First-principles data

Compound	Case	Method	Remark	In 3d binding energy minus its mean value in the defect-free film (minimum over 10 In sites) [eV]	Highest indium 3d binding-energy shift among the 10 sites occupied by indium, with that element's mean in the defect-free film taken as zero [eV]	Relative In 3d binding energy (In mean in the defect-free film set to zero), mean across the 4 sites with 4 O + 1 H coordination [eV]	Relative In 3d binding energy (In mean in the defect-free film set to zero), mean across the 6 sites with 5 O + 1 H coordination [eV]
amorphous oxide with a metal composition of In:Ga:Zn = 3:2:1	nearest metal to an H on metal at an O vacancy holding one H (charge +1)	HSE06 ΔSCF on r2SCAN geometries	not checked against measurements; a learned potential made the glass; without the cell's charged background, about 0.2 eV higher per unit of positive charge; some sites include a lasting rearrangement of the glass	-0.25	0.85	0.23	-0.01